Measurements on unstrained SiO2 (amorphous) find an electronic permittivity of 2.15 (high-frequency dielectric constant). Measurements on unstrained SiO2 (amorphous, fused silica) find a refractive index of 1.484 (at 313.2 nm).
Task: estimate the GAM result for silica (space group P2_1/c, #14) ((001) plane strained biaxially by -3%).
Answer: mean clamped-ion dielectric constant 2.149 and directionally averaged long-wavelength refractive index 1.466

In experiments on BaTiO3 (P4mm), the electronic permittivity is 5.76 (approximate, square of visible refractive index 2.4), the refractive index is 2.4 (average index) and the size of the birefringence is 0.07 (single crystal).
Task: estimate the AK13 result for tetragonal barium titanate (space group P4mm, #99).
Answer: mean clamped-ion dielectric constant 5.473, directionally averaged long-wavelength refractive index 2.339 and birefringence Δn (n_e − n_o) -0.188

Task: estimate the r2SCAN result for GaSeTe (space group P1, #1) (remark: doubtful).
Answer: mean clamped-ion dielectric constant 11.58 and directionally averaged long-wavelength refractive index 3.403

Task: estimate the HLE16 result for scandium niobate (space group Cmmm, #65) (+0.8% [100] uniaxial strain).
Answer: mean clamped-ion dielectric constant 5.704 and directionally averaged long-wavelength refractive index 2.388

In the lab, unstrained RbCl (Fm-3m) shows an electronic permittivity of 2.18 (square of refractive index) and a refractive index of 1.479 (at 2000 nm).
Task: estimate the PBEsol result for rubidium chloride (space group Fm-3m, #225) (at the lattice parameters of KCl).
Answer: mean clamped-ion dielectric constant 2.570, directionally averaged long-wavelength refractive index 1.603 and birefringence Δn (n_e − n_o) 0.000

Task: estimate the r2SCAN result for C12H10Cl2CdN2O4 (space group P-1, #2).
Answer: mean clamped-ion dielectric constant 2.917 and directionally averaged long-wavelength refractive index 1.708

Q: What does N12 give for Cs2SeI6 (space group Fm-3m, #225) (remark: doubtful)?
A: The mean clamped-ion dielectric constant is 5.517 and the directionally averaged long-wavelength refractive index is 2.349.

Task: estimate the PBEsol result for Rb2AgCoCl6 (space group P-3m1, #164) (remark: doubtful).
Answer: mean clamped-ion dielectric constant 3.489 and directionally averaged long-wavelength refractive index 1.868

Task: estimate the SOGGA result for trirutile lithium hexafluorotitanate (under an applied pressure of 3 GPa).
Answer: mean clamped-ion dielectric constant 2.554, directionally averaged long-wavelength refractive index 1.598 and birefringence Δn (n_e − n_o) 0.024

Q: What does PBEsol give for HgPbS2 (space group P-4m2, #115) (remark: doubtful)?
A: The mean clamped-ion dielectric constant is 8.587 and the directionally averaged long-wavelength refractive index is 2.930.

In experiments on MgS (B1, Fm-3m), the refractive index is 2.271 (at 589 nm). In experiments on MgS (rock-salt, Fm-3m), the electronic permittivity is 5.11.
Q: What does PBEsol give for B3 magnesium sulfide?
A: The mean clamped-ion dielectric constant is 4.119, the directionally averaged long-wavelength refractive index is 2.029 and the birefringence Δn (n_e − n_o) is 0.000.

Q: What does PBEsol give for Rb2KCu3Bi2 (space group R-3m, #166) (remark: doubtful)?
A: The mean clamped-ion dielectric constant is 9.036 and the directionally averaged long-wavelength refractive index is 3.006.

Q: What does PBEsol give for SrAu2Se2 (space group C2/c) (remark: doubtful)?
A: The mean clamped-ion dielectric constant is 12.28 and the directionally averaged long-wavelength refractive index is 3.504.

Q: What does PBEsol give for SrPdP2O6 (space group R3, #146) (remark: doubtful)?
A: The mean clamped-ion dielectric constant is 3.376 and the directionally averaged long-wavelength refractive index is 1.837.

Q: What does PBEsol give for tetragonal double perovskite Cs2AgAuCl6 (+2.4% [001] uniaxial strain) (remark: doubtful)?
A: The mean clamped-ion dielectric constant is 9.218 and the directionally averaged long-wavelength refractive index is 3.036.

Task: estimate the PBEsol result for LiAg2Cl3 (space group Cmcm, #63) (remark: doubtful: it relaxed to a cell whose proportions differ from the given one's by over 8%).
Answer: mean clamped-ion dielectric constant 4.610, E_onset (α = 10 μm⁻¹) 3.470 eV, reflectivity at 589 nm 15.73 %, refractive index at 589 nm 2.314, k at 589 nm 0.000 and refractive index at 193 nm 1.982